Calculated properties

| Formula | Functional | Interface energy [J/m²] |
|---|---|---|
| YSi in contact with Ge(001) | r2SCAN | -0.06 |
| Pt2Si in contact with AlGaSb2(001) | r2SCAN | 0.14 |
| ZrSi in contact with Si(110), with Mo segregation | r2SCAN | 1.21 |
| MgPd in contact with c-BN(110) | r2SCAN | 3.43 |
| YSb in contact with InP(001) | r2SCAN | -0.38 |
| Hf2Pd in contact with 6H-SiC(0001) | r2SCAN | 1.25 |
| Ta2Co in contact with β-Ga2O3(010) | r2SCAN | 0.79 |
| NbRh in contact with InAlP2(001) | r2SCAN | 0.09 |